Ga4In4As6SbP in Pm / DFT-PBEsol / energy of mixing ΔE_mix (reference states: In2Ga2As3Sb and In2Ga2As3P, both in space group R3m): 3.722 meV atom⁻¹